First-principles data

Calculations on a tin atom occupying a scandium lattice site in scandium tungsten oxide Sc6WO12 (R-3) with the study of a defect in HSE06 (with r2SCAN's lattice and size correction) yield a defect's acceptor level by HSE06, above the valence-band top of 4.69 eV, a defect's deepest level by HSE06, from the nearer band edge of 1.00 eV and a Sn's donor level below the conduction-band bottom, by HSE06 of 1.00 eV.

Calculations on A-type holmium sesquioxide with HSE06 hybrid DFT (remark: 4f levels left out) yield a computed band gap of 5.8 eV. Experiment gives Ho2O3 (Ia-3) a band gap of 5.42 eV.

With GGA-PBEsol, we obtain for the (001) surface of V-Pt compound V2Pt3 (I4/mmm) a work function of 4.8 eV.

Calculations on the manganese cobalt silicide Mn2Co3Si (P-3m1) with r2SCAN, from the Fermi surface yield a mean plasma frequency of 2.96 eV.

Calculations on the Ba-Cu-Cd compound Ba2CuCd (P63/mmc) with vdW-DF-cx yield a net moment of 0.0 μB/atom.

Calculations on the (10-1) surface of Zr-Cr-Mn compound ZrCrMn (Pm) with r2SCAN meta-GGA yield a surface energy of 2.0 J/m2.

With r2SCAN meta-GGA, we obtain for the (121) surface of SrZrO3 (strontium zirconium trioxide) (Pnma) a surface energy of 1.3 J/m2.

With r2SCAN meta-GGA, we obtain for the (121) surface of barium copper antimonide Ba3Cu4Sb4 (Immm) a surface energy of 0.4 J/m2.